Calculated properties

Compound  Case  Theory  Remark  Result
Ga vacancy with added H near the interface of amorphous SiO2 on amorphous InGaZnO4 (model 2)  a-InGaZnO4 side of interface 1, d = 2.4 Å  HSE06  one site in one model; the defect moves or rebonds away from this site; includes a wider rearrangement of the stack; its depth differs with its charge; not checked against measurements  binding energy (positive if bound) relative to a free H atom (charge -1 before and after) 3.72 eV
substitutional magnesium (Mg_Ga) with additional hydrogen near the a-Al2O3/a-InGa3Zn2O8 heterointerface  a-InGa3Zn2O8 side of interface 1, d = 2.3 Å  HSE06  one site in one model; not checked against measurements  binding energy (positive if bound) relative to a free H atom (charge 0 before and after) 5.08 eV; binding energy (positive if bound) relative to a free H atom (Fermi level at the VBM of amorphous InGa3Zn2O8) 5.08 eV; binding energy (positive if bound) relative to a free H atom (Fermi level at mid-gap of amorphous InGa3Zn2O8) 4.61 eV; binding energy (positive if bound) relative to a free H atom (Fermi level at the CBM of amorphous InGa3Zn2O8) 3.18 eV
missing O atom with H added, near the boundary of amorphous HfO2 on amorphous In2O3  a-HfO2 side of interface 1, d = 1.0 Å  HSE06  one site in one model; not checked against measurements  binding energy (positive if bound) relative to a free H atom (charge +1 before and after) 3.14 eV
As dangling bond (backed by one As, one Ga and one In) with added H near the interface of Al2O3 on As-terminated In0.5Ga0.5As(001)  interface 2: In0.5Ga0.5As(001)/Al2O3, lower In0.5Ga0.5As face, As termination, 1.3 Å into In0.5Ga0.5As  HSE06  one site in one model; a lower structure may be missing; not checked against measurements  binding energy (positive if bound) relative to a free H atom (charge 0 before and after) 2.97 eV; binding energy (positive if bound) relative to a free H atom (Fermi level at the VBM of In0.5Ga0.5As) 2.80 eV; binding energy (positive if bound) relative to a free H atom (Fermi level at mid-gap of In0.5Ga0.5As) 2.54 eV; binding energy (positive if bound) relative to a free H atom (Fermi level at the CBM of In0.5Ga0.5As) 2.28 eV
N dangling bond (backed by two Si) with added H near the interface of SiO2 on Si3N4  a-Si3N4 side of interface 2, d = 3.7 Å  HSE06  one site in one model; the defect moves or rebonds away from this site; a lower structure may be missing; not checked against measurements  binding energy (positive if bound) relative to a free H atom (Fermi level at the VBM of amorphous Si3N4) 3.74 eV
a C dangling bond (backed by three Si) with added H near the interface of SiO2 on the polar faces of 4H-SiC (model 3)  0.9 Å into the 4H-SiC from interface 2, the C face, (000-1), of 4H-SiC against SiO2  HISS  one site in one model; a lower structure may be missing; the same calculation in HSE06 missed its lab check  binding energy (positive if bound) relative to a free H atom (charge 0 before and after) 4.42 eV; binding energy (positive if bound) relative to a free H atom (Fermi level at the VBM of 4H-SiC) 4.42 eV; binding energy (positive if bound) relative to a free H atom (Fermi level at mid-gap of 4H-SiC) 4.42 eV; binding energy (positive if bound) relative to a free H atom (Fermi level at the CBM of 4H-SiC) 3.12 eV
missing O atom with H added, near the boundary of amorphous HfO2 on amorphous InGa3Zn2O8  a-HfO2 side of interface 2, d = 0.1 Å  HSE06  one site in one model; the defect moves or rebonds away from this site; a lower structure may be missing; the passivant doesn't stay bonded at the defect; a nearby site is lower; a lower state of another sort isn't counted; not checked against measurements  binding energy (positive if bound) relative to a free H atom (Fermi level at the VBM of amorphous InGa3Zn2O8) 4.57 eV; binding energy (positive if bound) relative to a free H atom (Fermi level at mid-gap of amorphous InGa3Zn2O8) 3.14 eV; binding energy (positive if bound) relative to a free H atom (Fermi level at the CBM of amorphous InGa3Zn2O8) 1.71 eV
an O vacancy with added H near the interface of amorphous Al2O3 on amorphous InGaZnO4  2.5 Å into the amorphous InGaZnO4 from interface 2  r2SCAN  one site in one model; the passivant doesn't stay bonded at the defect; includes a wider rearrangement of the stack; its depth differs with its charge; not checked against measurements  binding energy (positive if bound) relative to a free H atom (Fermi level at the CBM of amorphous InGaZnO4) 3.73 eV
regular Si-Si bond with added H near the interface of Si4O5N2 on Si(001)  at a depth of 1.0 Å in the Si from interface 1  r2SCAN  one site in one model; the passivant doesn't stay bonded at the defect; not checked against measurements  binding energy (positive if bound) relative to a free H atom (Fermi level at the VBM of Si) 2.27 eV; binding energy (positive if bound) relative to a free H atom (Fermi level at mid-gap of Si) 1.89 eV
substitutional titanium (Ti_In) with additional hydrogen near the a-Al2O3/a-In3GaZn2O8 heterointerface  a-In3GaZn2O8 side of interface 1, d = 2.3 Å  HSE06  one site in one model; not checked against measurements  binding energy (positive if bound) relative to a free H atom (Fermi level at the VBM of amorphous In3GaZn2O8) 5.28 eV; binding energy (positive if bound) relative to a free H atom (Fermi level at mid-gap of amorphous In3GaZn2O8) 4.15 eV; binding energy (positive if bound) relative to a free H atom (Fermi level at the CBM of amorphous In3GaZn2O8) 3.02 eV
missing O atom with H added, near the boundary of amorphous HfO2 on amorphous In3GaZn2O8  a-In3GaZn2O8 side of interface 2, d = 0.5 Å  HSE06  one site in one model; not checked against measurements  binding energy (positive if bound) relative to a free H atom (charge +1 before and after) 3.24 eV
Si dangling bond (backed by three O) with added H near the interface of nitrided SiO2 on Si0.75Ge0.25(110) strained to Si  a-SiO2 side of interface 1, d = 6.1 Å  r2SCAN  one site in one model; a lower structure may be missing; the same calculation in HSE06 missed its lab check  binding energy (positive if bound) relative to a free H atom (charge 0 before and after) 4.22 eV; binding energy (positive if bound) relative to a free H atom (Fermi level at the VBM of Si0.75Ge0.25) 4.22 eV; binding energy (positive if bound) relative to a free H atom (Fermi level at mid-gap of Si0.75Ge0.25) 4.22 eV; binding energy (positive if bound) relative to a free H atom (Fermi level at the CBM of Si0.75Ge0.25) 4.22 eV